Computed values

MgO(111) (hydroxylated, bridging OH: 13.1 nm⁻²), surface O atom (bonded to 2 H and 3 Mg; donating an H bond to Br, donating 2 H bonds to O; 0.2 Å above the adsorbate-free surface's top heavy atom) beside reacted HBr (split into Br (with no bond to the surface) and H (on O)), at a coverage of 1.09/nm²
functional: r2SCAN+rVV10
remark: other products may be lower
smallest bond length d(O–H): 0.98 angstrom
longest O-H bond distance: 1.03 angstrom
smallest bond length d(O–Mg): 2.18 angstrom
longest O-Mg bond distance: 2.37 angstrom
d_min(H···O) as H-bond donor: 2.12 angstrom
H···acceptor distance of the hydrogen bond donated to Br: 1.99 angstrom